Simulation summary

Ti2CuPd5 (I4/mmm), -3.6% biaxial strain in the (001) plane, other dimensions held
functional: DFT-PBEsol
remark: without LO-TO splitting
highest phonon wavenumber at q = 0 (without LO–TO splitting): 294 1/cm